DFT results

formula  case  theory  remark  result
wurtzite GaN alloyed with Fe at 25% of the cation sites  stress-free, one quasi-random Ga36Fe12N48 cell  r²SCAN+rVV10  the gap is narrow, which makes responses unsure; an electronic state is unsure  ω_eff,⊥ of the polar phonons (⊥ c) 539 cm⁻¹; effective polar optical phonon frequency parallel to the c axis 511 cm⁻¹
elementary step AlH(CH3)2Cl* + * → AlH(CH3)Cl* + CH3* on Al-terminated Al3Ti(110)  -  RPBE//rev-vdW-DF2  the saddle is mainly another motion than the bond's breaking  E_a from the adsorbed reactant 0.27 eV
a-Si:H with 10 at.% H (H12Si108 model)  reaction Si-Si + HF → Si-F + H-Si of one molecule with one Si-Si bond, at one 2.43 Å bond picked for a low product, with the attacked Si bonded to 4 Si, and the leaving Si to 4 Si at angles of 62°, 91° and 119° to the bond, in the product  r²SCAN+rVV10  a learned potential made the glass  Si···Si separation between the attacked centre and the departing atom 3.41 Å; distance between the attacked Si and the F of the molecule 1.64 Å; d(F_molecule–H_transferred) 5.08 Å; Si(leaving)–H(transferred) distance 1.50 Å
ZnO (space group P63mc) with 2.08% Sb occupancy of the Zn sites (8.8×10²⁰ Sb atoms per cm³)  periodic array of neutral dopants, at the undoped r2SCAN lattice, site symmetry 3m, no spin-orbit coupling  r2SCAN meta-GGA  the same calculation in HSE06 missed its lab check; another form is close in energy, and other methods may prefer it  E_F − E_V 2.325 eV; shift of the absorption edge to higher energy 1.208 eV; conduction-electron optical mass m_opt 0.481 m₀; unscreened plasma frequency 1.59 eV
gas-phase ion-pair formation e⁻ + HfCl3(acac) → HfCl3⁺ + acac⁻ + e⁻  acac: acetylacetonato  r²SCAN-D4//ωB97X-D3(BJ)  not checked against measurements  0 K thermochemical limit for the reaction 10.57 eV
In-Ga-Zn oxide (amorphous, 5:1:6 metal atomic ratio)  O atom (bonded to 2 In, 1 Ga and 1 Zn; 2.85 Å from the defect) at an O vacancy holding one H (charge -1; as H on metal; the missing O was bonded to 1 In and 3 Zn; nearest metals Zn at 1.6 Å, Zn at 1.8 Å, In at 2.0 Å, Zn at 2.2 Å and Zn at 3.1 Å)  HSE06 on r²SCAN geometries  such values missed their lab check; a learned potential made the glass; it may ionize in a larger cell; metals trap two of the electrons, and in HSE06 such forms are almost never as stable as charge +1  nuclear quadrupole coupling constant C_Q of ¹⁷O 1.76 MHz
In-Ga-Zn oxide (amorphous, 2:2:1 metal atomic ratio)  In atom (bonded to 6 O at 2.05 to 2.31 Å), defect-free, quenched sample 2  r²SCAN with semicore states  such values missed their lab check, which had only other elements; a learned potential made the glass  ¹¹⁵In C_Q 204 MHz
the reaction Ni(tmeda)Cl2* → Ni(tmeda)Cl* + Cl* on Al/Ni-terminated NiAl(110)  tmeda: tetramethylethylenediamine  r²SCAN+rVV10//rev-vdW-DF2  the same calculation in rev-vdW-DF2 missed its lab check; may be bound too weakly, as this method favours another spin; further bonds break past the saddle  E_a from the adsorbed reactant 0.26 eV; E_TS − E(gas-phase reactant) -1.18 eV